Computed values

compound  space group  system  method  result
LaSc3Al8  #8  -  DFT-HSE06  electronic DOS in a window of about ±0.4 eV centered on the Fermi energy 0.447 states/eV per atom
W2Ir3Co3  #187  V_W^{0} (site 1 of 2), 24-site supercell  DFT-r2SCAN  electronic DOS in a window of about ±0.4 eV centered on the Fermi energy 0.846 states/eV per atom; spin polarization near EF -27.74 %; total spin magnetic moment of the cell 12.55 Bohr magnetons; maximum local spin moment 1.580 Bohr magnetons
MoIr3O8  #148  Cl_O (next to 3 Ir), sublattice concentration 1/16  v2-sregTM  electronic DOS in a window of about ±0.4 eV centered on the Fermi energy 0.357 states/eV per atom
Mg6LaCu2  P4/mmm  Au substituting for Mg (site 2 of 3), 1 in 24  BLYP  electronic DOS in a window of about ±0.4 eV centered on the Fermi energy 0.545 states/eV per atom